DFT results

At the evGW0 level, YMgO₂F [R3m, No. 160] shows a theoretical band gap of 6.74 eV. At the HSE level, KNbSe₂ (potassium niobium selenide) [P6̄m2, No. 187] shows a theoretical band gap of 1.12 eV. According to HSE, BeSiO₃ [Ibam, No. 72] has a theoretical band gap of 7.55 eV. According to r2SCAN+rVV10, Hg₂TeF₅ [P4₁2₁2, No. 92] has a theoretical band gap of 0.00 eV. At the HSE level, Pb7Bi4Te11Se2 [C2/m] shows a theoretical band gap of 1.05 eV. At the HSE level, Be₂PdS₃ (beryllium palladium sulfide) [P4₂/mmc, No. 131] shows a theoretical band gap of 2.50 eV. According to HSE, MgGe₃Te₄ [R3̄m, No. 166] has a theoretical band gap of 0.55 eV. At the r2SCAN+rVV10 level, Cu2In2SnS5 [P1] shows a theoretical band gap of 0.96 eV.